Computed values

## monoclinic HfO2 in P21/c, interstitial Ir, net spin 1 μB at charge +4 and 0 μB at charge +3
DD-r2SCAN results
remark: an unsure charge correction; the host also self-traps holes; such values missed their lab check
vertical photoluminescence energy for hole capture at charge +3: 0.32 eV
vertical absorption energy for exciting a valence band electron to the defect at charge +4: 2.09 eV